Calculations on Ca4PdN (calcium palladium nitride) in C2/c with DFT-r2SCAN yield a Pd 4d electron count per atom (filled states) of 9.7, a mean energy of the filled palladium 4d states measured from the Fermi level of -2.89 eV, a N 2p electron count per atom (filled states) of 4.9 and a mean energy of the filled nitrogen 2p states measured from the Fermi level of -2.44 eV.
With DFT-r2SCAN, we obtain for CaPtSi in Pnma a Vzz at the Ca nucleus of 1.48 ×10²¹ V/m², a (Vxx − Vyy)/Vzz at the Ca site of 0.40, an unsigned quadrupole coupling constant (QCC) of Ca of 1.46 MHz, a highest ν_NQR(Ca) of 0.307 MHz, a Vzz at the Si nucleus of 2.15 ×10²¹ V/m² and a (Vxx − Vyy)/Vzz at the Si site of 0.21.
Calculations on Ti2NbGa intermetallic in Cmcm with DFT-r2SCAN yield an avg. Bader vol. (Ti) of 12.0 Å^3, an avg. Bader vol. (Nb) of 20.5 Å^3 and an avg. Bader vol. (Ga) of 21.0 Å^3.
Calculations on Br5 I1 Rb6 in C2/m with r2SCAN+rVV10 yield an E_form of -1.93 eV per atom.